First-principles data

| compound | symmetry | system | functional | remark | result |
|---|---|---|---|---|---|
| c-silicon | - | Re_i defect, total spin moment of 1 μB in the 0 charge state and 2 μB in the -1 charge state | DD-r²SCAN | the spin is unsure; such values missed their lab check | E(q = 0, Req of q = -1) − E(q = 0, Req of q = 0) 0.02 eV; dimensionless Huang–Rhys coupling constant S for the defect relaxing in charge state 0 from its charge -1 geometry 0.75; ħΩ (charge 0, 0/-1 configuration coordinate) 30 meV; E(q = -1, Req of q = 0) − E(q = -1, Req of q = -1) 0.02 eV; dimensionless Huang–Rhys coupling constant S for the defect relaxing in charge state -1 from its charge 0 geometry 0.73; ħΩ (charge -1, 0/-1 configuration coordinate) 30 meV |
| wurtzite gallium nitride | P63mc | Os_Ga defect, total spin moment of 1 μB in the +2 charge state and 0 μB in the +1 charge state | DFT-HSE06 | such values missed their lab check | E(q = +2, Req of q = +1) − E(q = +2, Req of q = +2) 0.51 eV; dimensionless Huang–Rhys coupling constant S for the defect relaxing in charge state +2 from its charge +1 geometry 10; ħΩ (charge +2, +2/+1 configuration coordinate) 41 meV; E(q = +1, Req of q = +2) − E(q = +1, Req of q = +1) 0.52 eV; dimensionless Huang–Rhys coupling constant S for the defect relaxing in charge state +1 from its charge +2 geometry 11; ħΩ (charge +1, +2/+1 configuration coordinate) 41 meV |
| α-quartz silica | - | Fe_Si defect, total magnetic moment 4 μB for q = 0 and 5 μB for q = -1, metastable configuration at q = -1 | DFT-HSE06 | such values missed their lab check | E(q = 0, Req of q = -1) − E(q = 0, Req of q = 0) 1.16 eV; dimensionless Huang–Rhys coupling constant S for the defect relaxing in charge state 0 from its charge -1 geometry 30; ħΩ (charge 0, 0/-1 configuration coordinate) 30 meV; E(q = -1, Req of q = 0) − E(q = -1, Req of q = -1) 1.37 eV; dimensionless Huang–Rhys coupling constant S for the defect relaxing in charge state -1 from its charge 0 geometry 35; ħΩ (charge -1, 0/-1 configuration coordinate) 33 meV |
| monoclinic gallium oxide | - | C_i defect, total magnetic moment 1 μB for q = +3 and 0 μB for q = +2, metastable configuration at q = +3 | HISS | one charge is never the lowest (negative U); such values missed their lab check | E(q = +3, Req of q = +2) − E(q = +3, Req of q = +3) 1.95 eV; E(q = +2, Req of q = +3) − E(q = +2, Req of q = +2) 2.70 eV |
| m-hafnium oxide | - | N_O defect, O sublattice position coordinated by 3 Hf atoms, mean separation 2.08 Å, total spin magnetization 1 μB (charge state +4), 0 μB (charge state +3), metastable state of the +4 defect | HISS | it has rearranged away from the named sites; one charge is never the lowest (negative U); such values missed their lab check | E(q = +4, Req of q = +3) − E(q = +4, Req of q = +4) 1.50 eV; dimensionless Huang–Rhys coupling constant S for the defect relaxing in charge state +4 from its charge +3 geometry 37; ħΩ (charge +4, +4/+3 configuration coordinate) 37 meV; E(q = +3, Req of q = +4) − E(q = +3, Req of q = +3) 1.49 eV; dimensionless Huang–Rhys coupling constant S for the defect relaxing in charge state +3 from its charge +4 geometry 38; ħΩ (charge +3, +4/+3 configuration coordinate) 35 meV |
| β-silicon nitride | - | Re_Si defect, total spin moment of 0 μB in the -3 charge state and 1 μB in the -4 charge state | DFT-HSE06 | one charge is never the lowest (negative U); an unsure charge correction; such values missed their lab check | E(q = -3, Req of q = -4) − E(q = -3, Req of q = -3) 1.07 eV; dimensionless Huang–Rhys coupling constant S for the defect relaxing in charge state -3 from its charge -4 geometry 20; ħΩ (charge -3, -3/-4 configuration coordinate) 47 meV; E(q = -4, Req of q = -3) − E(q = -4, Req of q = -4) 1.04 eV; dimensionless Huang–Rhys coupling constant S for the defect relaxing in charge state -4 from its charge -3 geometry 20; ħΩ (charge -4, -3/-4 configuration coordinate) 45 meV |
| 4H-silicon carbide | - | N_i defect, total magnetic moment 1 μB for q = 0 and 0 μB for q = -1, metastable configuration at q = 0 | HISS | such values missed their lab check | E(q = 0, Req of q = -1) − E(q = 0, Req of q = 0) 1.37 eV; E(q = -1, Req of q = 0) − E(q = -1, Req of q = -1) 1.47 eV |
| monoclinic IGZO (InGaZnO4) | P2/m | Re_Ga defect, cation-ordered structure, total magnetic moment 1 μB for q = +3 and 2 μB for q = +2 | HISS | such values missed their lab check | E(q = +3, Req of q = +2) − E(q = +3, Req of q = +3) 1.09 eV; dimensionless Huang–Rhys coupling constant S for the defect relaxing in charge state +3 from its charge +2 geometry 25; ħΩ (charge +3, +3/+2 configuration coordinate) 40 meV; E(q = +2, Req of q = +3) − E(q = +2, Req of q = +2) 1.14 eV; dimensionless Huang–Rhys coupling constant S for the defect relaxing in charge state +2 from its charge +3 geometry 26; ħΩ (charge +2, +3/+2 configuration coordinate) 39 meV |
| α-alumina | R-3c | Ir_Al defect, total spin moment of 3 μB in the +3 charge state and 2 μB in the +2 charge state | DFT-HSE06 | such values missed their lab check | E(q = +3, Req of q = +2) − E(q = +3, Req of q = +3) 0.92 eV; dimensionless Huang–Rhys coupling constant S for the defect relaxing in charge state +3 from its charge +2 geometry 12; ħΩ (charge +3, +3/+2 configuration coordinate) 67 meV; E(q = +2, Req of q = +3) − E(q = +2, Req of q = +2) 0.96 eV; dimensionless Huang–Rhys coupling constant S for the defect relaxing in charge state +2 from its charge +3 geometry 12; ħΩ (charge +2, +3/+2 configuration coordinate) 69 meV |
| cubic carbon (C) | Fd-3m | Ge_C–Va_C complex, total spin moment of 1 μB in the -1 charge state and 0 μB in the -2 charge state | DFT-r2SCAN | such values missed their lab check | E(q = -1, Req of q = -2) − E(q = -1, Req of q = -1) 0.03 eV; dimensionless Huang–Rhys coupling constant S for the defect relaxing in charge state -1 from its charge -2 geometry 0.29; ħΩ (charge -1, -1/-2 configuration coordinate) 94 meV; E(q = -2, Req of q = -1) − E(q = -2, Req of q = -2) 0.03 eV; dimensionless Huang–Rhys coupling constant S for the defect relaxing in charge state -2 from its charge -1 geometry 0.33; ħΩ (charge -2, -1/-2 configuration coordinate) 105 meV |
| zinc-blende Si0.5Ge0.5 | F-43m | Va_Si defect, alloy with ordered site occupancy, spin-only moment 2 μ_B at charge state -2, 1 μ_B at charge state -3 | HISS | the spin is unsure; one charge would lose its carrier to a band; such values missed their lab check | E(q = -2, Req of q = -3) − E(q = -2, Req of q = -2) 0.18 eV; dimensionless Huang–Rhys coupling constant S for the defect relaxing in charge state -2 from its charge -3 geometry 15; ħΩ (charge -2, -2/-3 configuration coordinate) 13 meV; E(q = -3, Req of q = -2) − E(q = -3, Req of q = -3) 0.18 eV; dimensionless Huang–Rhys coupling constant S for the defect relaxing in charge state -3 from its charge -2 geometry 14; ħΩ (charge -3, -2/-3 configuration coordinate) 13 meV |
| CuAu-I ordered InGaAs2 | P-4m2 | Ir on Ga's site, net spin 1 μB at charge +1 and 2 μB at charge 0 | DFT-HSE06 | the spin is unsure; such values missed their lab check | E(q = +1, Req of q = 0) − E(q = +1, Req of q = +1) 0.15 eV; dimensionless Huang–Rhys coupling constant S for the defect relaxing in charge state +1 from its charge 0 geometry 12; ħΩ (charge +1, +1/0 configuration coordinate) 11 meV; E(q = 0, Req of q = +1) − E(q = 0, Req of q = 0) 0.15 eV; dimensionless Huang–Rhys coupling constant S for the defect relaxing in charge state 0 from its charge +1 geometry 12; ħΩ (charge 0, +1/0 configuration coordinate) 12 meV |